First-principles data

According to r2SCAN, Cu22Yb6Zn (space group R3m) has a formation energy per atom of -0.16 eV atom⁻¹.
At the r2SCAN+rVV10 level, chalcopyrite AuInTe2 shows a formation energy per atom of -0.24 eV atom⁻¹.
According to r2SCAN, BiC2Hf3Zn (space group P2/m) has a formation energy per atom of -0.72 eV atom⁻¹.
According to r2SCAN, Ir3O6(O2) (space group P21/c) has a formation energy per atom of -0.68 eV atom⁻¹.
According to r2SCAN, Zr4BN (space group C2/m) has a formation energy per atom of -0.88 eV atom⁻¹.
According to r2SCAN+rVV10, Zr6Al6Sn2C9 (space group P-3m1) has a formation energy per atom of -0.61 eV atom⁻¹.
At the r2SCAN level, Li5O30V12 (space group C2/m) shows a formation energy per atom of -2.56 eV atom⁻¹.
At the r2SCAN level, AlB6Fe6 (space group Cmmm) shows a formation energy per atom of -0.28 eV atom⁻¹.